formula; space group; case; method; remark; result
Ca3MoO6; C2/m; -; PET-OMAD-S (machine-learned potential); without LO-TO splitting; highest-frequency Γ mode without LO–TO splitting 775 cm^-1
V2CrS4Se2; P3m1; +2.25% (0001) biaxial strain; rev-vdW-DF2; -; "density of states within about 0.2 eV of the Fermi energy 0.478 states/eV per atom; spin polarization P close to the Fermi level -47.97 %; largest local spin magnetic moment μ_spin 0.713 μB; E_strain 10.98 meV atom⁻¹; mean biaxial stress (tension positive) 4.288 GPa"
LuNi4Ga2Al; R-3m; +1% (10-10) biaxial strain; HISS+SOC; -; density of states within about 0.2 eV of the Fermi energy 0.333 states/eV per atom
C10H8N2Se2; P21/c; at the lattice parameters of C10H8N2S2; HSE06+D3(BJ); -; calculated band gap Eg 3.1 eV